[LDA] ordered K0.5Li0.5AlSi [P4mm]: average volume per atom = 21.7 Å^3/atom
[r2SCAN] NbRuNiAl [I-4m2]: heat of formation = -0.49 eV/atom
[PBEsol] K2AgCuTe2 [P-6m2]: min. optical phonon freq. at Γ (imag. as negative) = 38.02 cm^-1, Tr(κL)/3 at 300 K = 1.008 W/m-K, in-plane (⊥ c) lattice thermal conductivity at 300 K = 1.333 W/m-K, κL,c(300 K) = 0.359 W/m-K, mean phonon thermal conductivity κph at 300 K, excluding phonon-isotope scattering = 1.013 W/m-K
[BEEF-vdW] ordered CsPbICl1.5Br0.5 [Amm2]: heat of formation = -1.53 eV/atom
[MACE-MPA-0 (machine-learned potential)] Hf2Ti3Mn [R-3m]: min. optical phonon freq. at Γ (imag. as negative) = 73.12 cm^-1
[PBEsol] B4PBiSb2 [R3m]: average volume per atom = 16.8 Å^3/atom
[PBEsol] Cu2ScAlS3Se [P1]: me* = 0.79 m_0
[r2SCAN] Y2ScNa3O6 [C2/m]: ε(0) = 14.7